Computed values

Formula, Space group, Method, Result
C₈H₃₆N₄O₁₆P₄, No. 2, HSE06, calculated Eg^dir 7.28 eV; calculated energy gap including spin-orbit interaction 7.28 eV
Ir₂NbTiCa, No. 119, r2SCAN, shear modulus 47.4 GPa; Young modulus 128 GPa; Poisson's ratio 0.36; crystallographic density Dx 9.38 g/cm^3; B 149 GPa; universal anisotropy index A^U 0.25